HSE predicts that Ti2HfNbRu4 in P4/mmm has a density of states within about 0.2 eV of the Fermi energy of 0.280 states/eV per atom.